- theta-Al2O3 (No. 12), vacancy on the oxygen sublattice adjacent to hydrogen in an interstitial position, charge -1, at a 3-fold site of O, Cs symmetry, local vibrational mode: the 2nd highest of 3: DFT-r2SCAN share of the mode's kinetic energy (on the defect's H) 0.96
- rocksalt-ZrN(001)/fcc-Ir(111) interface, written bottom/top, 3:5 surface unit cells matched, mismatch strain up to 1.3%, each crystal twisted by 14° from the previous one (close-packed rows): LAK + Landauer transport (remark: the same calculation in r2SCAN missed its lab check on sharp joins of pure metals; an idealized interface) specific resistance 10.6 fΩ m², mean electron reflection probability (incident from the lower ZrN) 91.6 %, mean electron reflection probability (incident from the upper Ir) 95.3 %, Landauer conductance per area 0.08791 ×10¹⁵ S/m²
- gaseous Pb(OH)2⁺, doublet, cation of: dihydroxolead: ωB97X-D3(BJ) Hirshfeld charge on the Pb atom 1.04 e, Hirshfeld charge on each hydroxo ligand -0.02 e, Hirshfeld spin population on the Pb atom -0.03, Hirshfeld spin population on each hydroxo ligand 0.51
- the aqueous half-reaction [Ce(HO2)(H2O)7]³⁺ + e⁻ ⇌ [Ce(HO2)(H2O)6]²⁺ + H2O, ligand, in any protonation state: peroxide: PBE0-D3(BJ)/SMD//B3LYP-D4 with no outer waters and a literature proton hydration energy (remark: the same calculation in ωB97M-V/SMD missed its lab check; the method's mean absolute error on like measurements is 0.38 V) standard reduction potential vs SHE 1.75 V
- wurtzite AlN with Zn on 16.7% of the cation sites and Ti on 16.7% of the cation sites, (0001) film at -2% biaxial strain, one quasi-random Al32Zn8Ti8N48 cell: DFT-r2SCAN (remark: not checked against measurements) static permittivity perpendicular to c (at fixed strain) 9.65, static permittivity along c (at fixed strain) 11.52
- amorphous mixed oxide of indium, gallium and zinc in the atomic proportions 1:1:4, Ga atom (bonded to 4 O at 1.82 to 1.88 Å), melt-quench model no. 1, without defects: DFT-r2SCAN (remark: such values missed their lab check; a learned potential made the glass) quadrupole coupling C_Q of ⁷¹Ga 15.8 MHz, field-gradient asymmetry η 0.77
- outward diffusion of O at the Si-terminated MnP-type RhSi(011) surface, axes b < a < c, 1.3 O atoms/nm², from its most stable site up to 2.15 Å deep to that on the surface: RPBE on rescaled rev-vdW-DF2 geometries (remark: not checked against measurements) overall barrier (without zero-point energy) 0.81 eV
- N(CH3)2 adspecies on the Al termination of RuAl(100): rev-vdW-DF2 (remark: this method missed its lab check) formation energy (against CH4(g), NH3(g) and H2(g)) 0.83 eV
- polar orthorhombic (Pca21) HfO2 with Y on 6.25% of the cation sites and compensating vacancies on 1.56% of the O sites, (001)-oriented film at 0% biaxial strain, single Hf30Y2O63 special quasirandom structure: DFT-r2SCAN (remark: not checked against measurements) theoretical band gap (counting any defect levels) 3.91 eV
- surface reaction Ir(CH2CHCH2)2_ads → Ir(CH2CHCH2)_ads + CH2CHCH2_ads over Ir(211): harmonic transition-state theory on optB88-vdW//rev-vdW-DF2 (remark: the same calculation in rev-vdW-DF2 missed its lab check on barriers) log10 of the forward rate constant in s⁻¹ (200 °C) 9.7, log10 of the forward rate constant in s⁻¹ (300 °C) 10.2, log10 of the forward rate constant in s⁻¹ (400 °C) 10.6, log10 of the backward rate constant in s⁻¹ (300 °C, per site at unit coverages) 4.0
- AlN (No. 186), 90° 1/3⟨1-100⟩ partial dislocation on the basal plane, b = 1/3⟨1-100⟩, line direction ⟨11-20⟩, slip plane (0001), lowest-energy core structure found, dislocation dipole array with core separation 14 Å: dielectric-dependent r2SCAN hybrid on r2SCAN geometries (remark: the same calculation in HSE06 missed its lab check) highest filled level above the bulk valence band (over both cores, with a bulk gap of 6.64 eV) 1.58 eV, lowest empty level above the bulk valence band (over both cores, with a bulk gap of 6.64 eV) 4.53 eV
- gas-phase reaction InMe2(iPr) → InHMe2 + propene: PBE0-D3(BJ) (remark: not checked against measurements) reaction enthalpy at 298 K 89.4 kJ/mol, reaction entropy at 298 K and 1 bar 148 J/(mol K)
- amorphous mixed oxide of indium, gallium and zinc in the atomic proportions 4:1:1, O atom (bonded to 2 In and 2 Ga; 3.55 Å from the defect) at interstitial H (charge -1; as a hydroxyl; nearest metals Zn at 2.3 Å, In at 2.5 Å, In at 2.6 Å, In at 2.6 Å and In at 2.8 Å): HSE06 on r2SCAN geometries (remark: such values missed their lab check; a learned potential made the glass; it may ionize in a larger cell; metals trap two of the electrons, and in HSE06 such forms are almost never as stable as charge +1) quadrupole coupling C_Q of ¹⁷O -2.21 MHz
- 3-hexyne adsorbed on Ru(0001), with a quarter layer of O in hcp hollows (2×2), non-dissociative adsorption, θ = 0.99 nm⁻²: r2SCAN+rVV10 (remark: not checked against measurements) adsorption energy (negative if bound) -3.28 eV
- HF + Si(OH)3(CH2Cl) reaction yielding CH3Cl + SiF(OH)3 in water, pure water as a continuum only, non-dissociated solutes at 1 mol/L: ωB97M-V/C-PCM//B3LYP-D4 (remark: checked against only a few measurements) Gibbs energy of reaction at 25 °C -150.0 kJ/mol
- In-Ga-O in the amorphous phase (In:Ga at. ratio 3:1), O atom (bonded to 3 In and 1 Ga; 2.93 Å from the defect) at an O vacancy holding one H (charge +1; as H on metal; the missing O was bonded to 2 In and 1 Ga; nearest metals Ga at 1.8 Å, In at 2.6 Å, In at 2.6 Å, Ga at 2.9 Å and In at 3.6 Å): DFT-r2SCAN (remark: not checked against measurements; a learned potential made the glass; without the cell's charged background, about 0.2 eV higher per unit of positive charge; with the core hole its sign may differ) initial-state O 1s binding-energy shift (relative to its element's mean in the defect-free film) -0.01 eV, initial-state O 1s binding-energy shift (relative to the same atom without the defect) 0.03 eV
- In-Zn-O in the amorphous phase (In:Zn at. ratio 1:2), Zn atom (neighbours O at 2.04, 2.07, 2.23, 2.29 and 2.39 Å; H at 1.71 Å; nearest metal Zn at 2.74 Å; 1.71 Å from the defect) at an O vacancy holding two H (charge 0; as two H on metals; the missing O was bonded to 2 In and 2 Zn; nearest metals Zn at 1.9 Å, In at 2.1 Å, In at 2.2 Å, Zn at 3.0 Å and Zn at 3.3 Å): LAK ΔSCF on r2SCAN geometries (remark: not checked against measurements; a learned potential made the glass) core-level Zn 2p binding-energy shift (relative to its element's mean in the defect-free film) -0.24 eV
- gas-phase DI channel e⁻ + CrO(OH) → 2e⁻ + Cr(OH)⁺ + O: B2GP-PLYP-D3(BJ)//ωB97X-D3(BJ) (remark: not checked against measurements) thermochemical threshold energy at 0 K 12.89 eV
- coherent periodic TiO2/GeO2 multilayer in the anatase structure with (001)-oriented layers, alternating 1 and 1 cation layers, stress-free, space group I-4m2, axes of the ideal anatase cell with a ≤ b: r2SCAN+rVV10 (remark: this method missed its lab check) soft-mode frequency along a 319 cm-1, soft-mode frequency along b 319 cm-1, soft-mode frequency along c 467 cm-1, soft-mode share of the ionic permittivity along a 0.27, soft-mode share of the ionic permittivity along b 0.27, soft-mode share of the ionic permittivity along c 0.95
- coincidence interface of tetragonal MoSi2(110) with N-terminated WC-type TaN(0001), 4:9 heterointerface supercell, azimuthal angle 0.1°, misfit strain of 2.8% and 2.5% accommodated in TaN: RPBE (remark: the same calculation in r2SCAN missed its lab check; an idealized interface; the parted face is only metastable) work of adhesion 1.86 J/m², work of separation (each face keeping its interfacial atoms) 2.54 J/m²
- Zn-Hf co-doped wurtzite AlN with 16.7% Zn and 16.7% Hf on the cation sites, cell and ions relaxed to zero stress, single Al32Zn8Hf8N48 SQS cell: DFT-PBEsol static permittivity perpendicular to c (at fixed strain) 10.09, static permittivity along c (at fixed strain) 13.92
- W(110) (clean surface), ordered monolayer of the thiol C7H8S (R-SH → RS* + ½ H2, R = benzyl), 1-molecule cell, 3.54 molecules/nm²: optB88-vdW on rev-vdW-DF2 geometries (remark: not checked against measurements; noisy by about 0.05 eV) work function of the uncoated surface 5.06 eV
- Rh2Si (No. 62), (101) surface plane, outer planes as cut: Rh/Rh/Si/Si at depths of 0.0/0.2/0.5/1.5 Å, axes: 5.5 × 3.9 × 7.4 Å: r2SCAN+rVV10//rev-vdW-DF2 (remark: not checked against measurements) surface energy 2.80 J/m2
- gas-phase elimination of the SiH3O⁻ anion from BCl2(OSiH3)⁻ to leave BCl2: ωB97M-V//ωB97X-D3(BJ) (remark: not checked against measurements; the ion is at best metastable) dissociation energy at 0 K 3.20 eV